DFT results

With HISS, we obtain for Al4InAsSb4(11-20) (R3m, No. 160) (slab thickness = 4.3 Å) (remark: doubtful: it includes the strain energy of another functional's geometry) a surface energy of 0.50 J/m².

With AM05, we obtain for Cu3NiTeSe3 (R3m) a formation energy of 0.03 eV per atom.

With optB88-vdW, we obtain for Pd3Se(100) (Cmcm, No. 63) (slab thickness = 11.5 Å) a work function of 4.57 eV.

Calculations on In6P5As (Pm, No. 6) with HISS yield a calculated widest gap near the Fermi level of 1.521 eV and a calculated gap between filled and empty levels of 1.521 eV.

Calculations on SnCuSbSe3(010) (P2_1/m, No. 11) (slab thickness = 6.0 Å) with hybrid DFT (HSE06) (remark: doubtful: it includes the strain energy of another functional's geometry) yield a surface energy of 0.27 J/m².

With AM05, we obtain for AgSn (P6_3/mmc, No. 194) a density of states within about 0.4 eV of the Fermi level of 0.387 states/eV per atom.

Calculations on the (110) surface of wolframite-type FeMoO4 (P2/c) (3.6 Å film) with hybrid DFT (HSE06) (remark: doubtful: it includes the strain energy of another functional's geometry) yield a surface energy of 0.65 J/m².

Calculations on Sb at the Si position (site 5 of 7) in GeSi15 (R3, No. 146) (substitution level 1/30) with HISS+SOC yield a density of states within about 0.4 eV of the Fermi level of 0.151 states/eV per atom.

With r2SCAN+rVV10, we obtain for neutral Mn on the Ca site in a sheet of MnCa2Br6 (cell size N_atoms = 27) an electron affinity of 3.67 eV.

Calculations on Ag substituting for Ni (site 1 of 4) in NbNi9Si2 (P4/mmm) (1 in 36) with MS-B86bl (remark: doubtful: it includes the strain energy of another functional's geometry) yield a substitution energy of 2.31 eV.

With BEEF-vdW, we obtain for PbSn3Zn2Rh8Fe2 (I4/mmm, No. 139) (remark: doubtful: it includes the strain energy of another functional's geometry) a formation energy of -0.27 eV per atom.

Calculations on a sheet of ZrSe2I2 (C2/m, No. 12) (layer number N = 1) with DFT (LDA) yield an ionization potential of 5.96 eV.

With DFT-PBEsol, we obtain for Tl at the In position (site 2 of 3) in AlGaIn2Sb4 (P-4m2, No. 115) (substitution level 1/8) a substitution energy of 0.54 eV.

With DFT-PBEsol, we obtain for Sn2SrTe3(11-20) (P-3m1, No. 164) (slab thickness = 9.0 Å) a surface energy of 0.37 J/m².

With hybrid DFT (HSE06), we obtain for NaSbSeS (P2/m, No. 10) a density of 4.385 g/cm³, a mean distance to the nearest neighbour of 2.831 Å, a lattice constant a of 6.969 Å, a lattice constant b of 4.023 Å, a lattice constant c of 7.290 Å and a β of the conventional cell of 108.6 °.

Calculations on the (110) surface of KVCl6 (F-43m) (10.2 Å film) with hybrid DFT (HSE06) yield an electron affinity of 6.08 eV.

With DFT (r2SCAN), we obtain for Nb2AlTiC4 (C2/m, No. 12) a shortest distance between two atoms of 2.170 Å.

Calculations on Te at the Zn position in wurtzite ZnO (substitution level 1/18) with r2SCAN+SOC yield a substitution energy of 4.73 eV.

Calculations on Cl at the P position in chalcopyrite ZnSiP2 (I-42d, No. 122) (substitution level 1/16) with DFT-PBEsol yield a substitution energy of 1.35 eV.

Calculations on a sheet of LaFAt2 (R3m, No. 160) (2L) with HSE06+D3 yield a cleavage energy of 0.17 J/m².

With DFT-PBEsol, we obtain for La5PAs4(100) (Immm, No. 71) (slab thickness = 8.6 Å) an ionization potential of 3.38 eV.

With r2SCAN+D3(BJ), we obtain for neutral O in an interstitial position in Sn2S3Te (P1, No. 1) (cell size N_atoms = 24) a density of states within about 0.4 eV of the Fermi level of 0.151 states/eV per atom.

Calculations on SrCsTeF (P4/nmm, No. 129) with hybrid DFT (HSE06) yield a volume of 32.0 Å³ per atom.

With MS-B86bl, we obtain for BiSb11Te12 (Pm, No. 6) (near configuration) (remark: doubtful: it includes the strain energy of another functional's geometry) an interaction energy of the pair (negative for attraction) of 0.003 eV.